Task: estimate the r²SCAN+U result for LiBiNiF6 (space group P42nm).
Answer: electron effective mass mn* (density of states) 13 m_e, CB effective density of states at 300 K 1.2e+21 cm^-3, ΔE to next CB (same spin) 0.00 eV, mh* 8.8 m_e, m*_DOS,h 11 m_e and effective density of states in the valence band at 300 K 9.7e+20 cm^-3